Within r2SCAN, Ca3Sc3Sn2TaO14 [P321] is found to have an enthalpy of formation of -3.01 eV atom⁻¹. Zn3InAlSe6 [R3] was studied in r2SCAN, where its enthalpy of formation equals -0.84 eV atom⁻¹. Within PET-OMat-S (machine-learned potential), Ta2MnOs [P4/mmm] is found to have an enthalpy of formation of -0.30 eV atom⁻¹. Zn3SiGe2C3S3 [P31c] was studied in rSCAN (remark: doubtful: it includes the strain energy of another functional's geometry), where its enthalpy of formation equals -0.13 eV atom⁻¹. Within SCAN, Rb3Ag3As2 [R-3m] (remark: doubtful: it includes the strain energy of another functional's geometry) is found to have an enthalpy of formation of -0.43 eV atom⁻¹. AuNiSn [P-62m] was studied in HSE06, where its enthalpy of formation equals 0.00 eV atom⁻¹. LuInS3 [Cmc2_1] was studied in LDA, where its enthalpy of formation equals -1.37 eV atom⁻¹. Within PET-MAD-S 1.6+D3(BJ) (machine-learned potential), LaClAt2 [R3m] is found to have an enthalpy of formation of -1.93 eV atom⁻¹. CuAgCdSiSe2Te2 [Ama2] was studied in r2SCAN+D3(BJ) (remark: doubtful: it includes the strain energy of another functional's geometry), where its enthalpy of formation equals -0.28 eV atom⁻¹. La2Ti2O5Se2 [I4/mmm] was studied in PBEsol, where its enthalpy of formation equals -2.92 eV atom⁻¹. Within r2SCAN, CaAu4P2 [R-3m] is found to have an enthalpy of formation of -0.28 eV atom⁻¹. Ca2MnS3 [C2/m] was studied in PET-OMat-S (machine-learned potential), where its enthalpy of formation equals -1.59 eV atom⁻¹. TiCo4Ir [F-43m] was studied in PBEsol, where its enthalpy of formation equals -0.23 eV atom⁻¹. Within LDA, Sc2Ge3S3Te3 [R3m] (remark: doubtful: it includes the strain energy of another functional's geometry) is found to have an enthalpy of formation of -0.75 eV atom⁻¹. LuScSe2 [P-3m1] was studied in PBEsol, where its enthalpy of formation equals -1.68 eV atom⁻¹. CaPbSn2O6 [P4/mmm] was studied in r2SCAN, where its enthalpy of formation equals -1.97 eV atom⁻¹.